{"compound": "tetragonal NaCaBN2", "space_group": "#119", "method": "PBEsol", "Hill shear modulus [GPa]": 9.80, "isotropic Young's modulus in the Voigt–Reuss–Hill (VRH) scheme [GPa]": 27.81, "C11 [GPa]": 82.10, "C12 [GPa]": 55.61, "C13 [GPa]": 43.58}